compound & system & functional & remark & result \\
\hline
low-density amorphous InGaZnO$_4$ (4.75 g/cm³) & O atom (bonded to 1 In and 2 Ga at 1.85 to 2.16 Å), non-defective cell, melt-quench realization 3 & HSE06 on r²SCAN geometries & such values missed their lab check; a learned potential made the glass & C_Q(¹⁷O) 5.16 MHz \\
amorphous In$_2$O$_3$ & O atom (bonded to 4 In at 2.12 to 2.30 Å), non-defective cell, melt-quench realization 1 & HSE06 on r²SCAN geometries & such values missed their lab check; a learned potential made the glass & C_Q(¹⁷O) 2.15 MHz \\
amorphous In-Ga-Zn-O (In:Ga:Zn = 1:3:2) & O atom (bonded to 2 Ga and 1 Zn; 3.02 Å from the defect) at an O vacancy (charge +2; the missing O was bonded to 2 Ga and 1 Zn; nearest metals Ga at 2.3 Å, Zn at 2.7 Å, Ga at 3.2 Å, Ga at 3.4 Å and Zn at 3.5 Å) & HSE06 on r²SCAN geometries & such values missed their lab check; a learned potential made the glass & C_Q(¹⁷O) 4.93 MHz \\
amorphous In-Ga-Zn-O (In:Ga:Zn = 4:2:3) & O atom (bonded to 2 In and 2 Zn at 1.97 to 2.15 Å), non-defective cell, melt-quench realization 6 & r²SCAN with semicore states & such values missed their lab check; a learned potential made the glass & C_Q(¹⁷O) 1.70 MHz \\
amorphous In-Ga-Zn-O (In:Ga:Zn = 2:1:1) & O atom (bonded to 1 In, 1 Ga and 1 Zn at 1.81 to 2.13 Å), non-defective cell, melt-quench realization 6 & LAK on r²SCAN geometries & such values missed their lab check; a learned potential made the glass & C_Q(¹⁷O) 3.67 MHz \\
amorphous In-Ga-Zn oxide (In:Ga:Zn = 1:2:1) & O atom (bonded to 4 Zn at 1.88 to 2.33 Å), defect-free, quenched sample 3 & LAK on r²SCAN geometries & such values missed their lab check; a learned potential made the glass & C_Q(¹⁷O) 2.35 MHz \\
amorphous InZnO_x (In/Zn = 1/3) & O atom (bonded to 1 In and 3 Zn; 3.07 Å from the defect) at interstitial H (charge -1; as H on metal; nearest metals Zn at 1.6 Å, Zn at 1.8 Å, Zn at 1.8 Å, Zn at 2.5 Å and Zn at 3.3 Å) & LAK on r²SCAN geometries & such values missed their lab check; a learned potential made the glass; usually not the lowest form at this charge & C_Q(¹⁷O) 2.48 MHz \\
amorphous InGaO_x (In/Ga = 1/5) & O atom (bonded to 3 Ga; 3.26 Å from the defect) at an O vacancy holding one H (charge +1; as H on metal; the missing O was bonded to 3 Ga; nearest metals Ga at 1.8 Å, Ga at 1.8 Å, Ga at 2.2 Å, Ga at 3.5 Å and Ga at 3.9 Å) & LAK on r²SCAN geometries & such values missed their lab check; a learned potential made the glass & C_Q(¹⁷O) -4.31 MHz \\
amorphous InGaO_x (In/Ga = 3/1) & O atom (bonded to 3 In; 3.06 Å from the defect) at interstitial H (charge -1; as a hydroxyl; nearest metals In at 2.6 Å, In at 2.6 Å, In at 3.2 Å, Ga at 3.2 Å and In at 3.3 Å) & HSE06 on r²SCAN geometries & such values missed their lab check; a learned potential made the glass; it may ionize in a larger cell; metals trap two of the electrons, and in HSE06 such forms are almost never as stable as charge +1 & C_Q(¹⁷O) 4.49 MHz \\
amorphous Ga$_2$O$_3$ & O atom (bonded to 3 Ga; 3.87 Å from the defect) at interstitial H (charge +1; as a hydroxyl; nearest metals Ga at 2.4 Å, Ga at 2.5 Å, Ga at 2.6 Å, Ga at 2.7 Å and Ga at 3.2 Å) & r2SCAN & such values missed their lab check; a learned potential made the glass & C_Q(¹⁷O) 5.15 MHz; η (EFG) 0.77 \\
amorphous In-Ga-Zn-O (In:Ga:Zn = 3:1:1) & O atom (bonded to 4 In; 2.83 Å from the defect) at an O vacancy holding one H (charge -1; as H on metal; the missing O was bonded to 3 In; nearest metals In at 1.8 Å, In at 2.0 Å, In at 2.5 Å, Zn at 2.6 Å and In at 3.6 Å) & HSE06 on r²SCAN geometries & such values missed their lab check; a learned potential made the glass; metals trap two of the electrons, and in HSE06 such forms are almost never as stable as charge +1 & C_Q(¹⁷O) 3.77 MHz \\
amorphous In-Ga-Zn-O (In:Ga:Zn = 1:4:1) & O atom (bonded to 3 Ga; 2.94 Å from the defect) at an O vacancy (charge +2; the missing O was bonded to 1 In and 2 Ga; nearest metals In at 2.2 Å, Ga at 2.7 Å, Ga at 2.8 Å, In at 3.3 Å and Ga at 3.5 Å) & HSE06 on r²SCAN geometries & such values missed their lab check; a learned potential made the glass & C_Q(¹⁷O) 6.06 MHz \\
amorphous In-Ga-Zn-O (In:Ga:Zn = 3:1:2) & O atom (bonded to 4 In at 2.11 to 2.36 Å), non-defective cell, melt-quench realization 6 & r2SCAN & such values missed their lab check; a learned potential made the glass & C_Q(¹⁷O) 1.46 MHz; η (EFG) 0.57 \\
amorphous In-Ga-Zn-O (In:Ga:Zn = 1:1:2) & O atom (bonded to 1 In, 1 Ga and 2 Zn; 2.92 Å from the defect) at an O vacancy (charge +2; the missing O was bonded to 1 Ga and 2 Zn; nearest metals Zn at 2.4 Å, Zn at 2.5 Å, Ga at 3.0 Å, Zn at 3.6 Å and Zn at 3.6 Å) & r2SCAN & such values missed their lab check; a learned potential made the glass & C_Q(¹⁷O) -2.94 MHz; η (EFG) 0.61 \\
amorphous In-Ga-Zn-O (In:Ga:Zn = 4:1:1) & O atom (bonded to 2 In and 1 Zn; 3.29 Å from the defect) at an O vacancy (charge +2; the missing O was bonded to 3 In and 1 Zn; nearest metals In at 2.3 Å, In at 2.4 Å, In at 2.4 Å, Zn at 2.7 Å and Ga at 3.6 Å) & HSE06 on r²SCAN geometries & such values missed their lab check; a learned potential made the glass; includes a lasting rearrangement of the glass & C_Q(¹⁷O) 4.82 MHz \\
amorphous In-Ga-Zn oxide (In:Ga:Zn = 2:2:1) & O atom (bonded to 2 In and 2 Zn; 3.61 Å from the defect) at interstitial H (charge -1; as a hydroxyl; nearest metals Zn at 2.5 Å, Ga at 2.5 Å, In at 2.8 Å, Zn at 2.8 Å and In at 3.0 Å) & LAK on r²SCAN geometries & such values missed their lab check; a learned potential made the glass; metals trap two of the electrons, and in HSE06 such forms are almost never as stable as charge +1 & C_Q(¹⁷O) 1.65 MHz \\
amorphous In-Ga-Zn-O (In:Ga:Zn = 5:1:3) & O atom (bonded to 2 In and 2 Zn; 3.59 Å from the defect) (the higher in coupling of 2 such) at interstitial H (charge +1; as a hydroxyl; nearest metals Zn at 2.6 Å, In at 2.8 Å, Zn at 2.8 Å, In at 2.9 Å and Ga at 3.0 Å) & LAK on r²SCAN geometries & such values missed their lab check; a learned potential made the glass; includes a lasting rearrangement of the glass; the sign means little, as η is near 1 & C_Q(¹⁷O) 2.48 MHz \\
amorphous In-Ga-Zn-O (In:Ga:Zn = 2:1:3) & O atom (bonded to 2 In and 1 Zn; 3.01 Å from the defect) at an O vacancy holding one H (charge -1; as H on metal; the missing O was bonded to 2 In and 1 Zn; nearest metals Zn at 1.8 Å, In at 2.1 Å, In at 2.3 Å, In at 3.3 Å and In at 3.4 Å) & r2SCAN & such values missed their lab check; a learned potential made the glass; metals trap two of the electrons, and in HSE06 such forms are almost never as stable as charge +1; includes a lasting rearrangement of the glass & C_Q(¹⁷O) 4.82 MHz; η (EFG) 0.11 \\
amorphous In-Ga-Zn-O (In:Ga:Zn = 1:3:6) & O atom (bonded to 2 In and 1 Zn; 3.62 Å from the defect) at interstitial H (charge +1; as a hydroxyl; nearest metals Ga at 2.4 Å, Zn at 2.4 Å, Zn at 2.6 Å, Ga at 3.2 Å and Zn at 3.4 Å) & HSE06 on r²SCAN geometries & such values missed their lab check; a learned potential made the glass & C_Q(¹⁷O) 6.30 MHz \\
amorphous In-Ga oxide (In:Ga = 1:1) & O atom (bonded to 1 In and 2 Ga; 2.85 Å from the defect) at interstitial H (charge -1; as H on metal; nearest metals In at 1.8 Å, Ga at 2.7 Å, In at 2.8 Å, Ga at 2.9 Å and Ga at 3.1 Å) & HSE06 on r²SCAN geometries & such values missed their lab check; a learned potential made the glass; usually not the lowest form at this charge & C_Q(¹⁷O) 5.02 MHz \\